First-principles data

r2SCAN+rVV10 predicts that the etch reaction NiCl2(s) + 2 CF3COOH(g) → Ni(CF3COO)2(g) + 2 HCl(g) of bulk NiCl₂ crystal [R-3m] (remark: another spin state is close in energy) has an overall reaction energy per atom removed of 2.96 eV.
ωB97M-V//r2SCAN+rVV10 predicts that the reaction Al* + 3 F* + 2 Sn(acac)2(g) → Al vacancy + AlF(acac)2(g) + 2 SnF(acac)(g) at a top Al atom (originally bonded to 5 F) on α-AlF3(01-12) at its fivefold site (1.92 nm² cell) (remark: r2SCAN+rVV10 missed its lab check on which materials etch) has an overall reaction energy per atom removed of 3.99 eV.
HSE06-D3(BJ)//r2SCAN+rVV10 predicts that the etch reaction LiF(s) + 2 pyridine(g) → LiF(py)2(g) (py = pyridine) of bulk LiF crystal [Fm-3m] (remark: only r2SCAN+rVV10 has a lab check's verdict) has an overall reaction energy per atom removed of 1.33 eV.
r2SCAN+rVV10 predicts that the reaction Zr* + 4 F* + CH4(g) → Zr vacancy + ZrF3(CH3)(g) + HF(g) at a top Zr atom (originally bonded to 6 F) on (1̄11) crystal plane of beta-phase ZrF₄, as a surface (1.80 nm^2 surface supercell) (remark: this method missed its lab check on which materials etch) has an overall reaction energy per atom removed of 5.13 eV.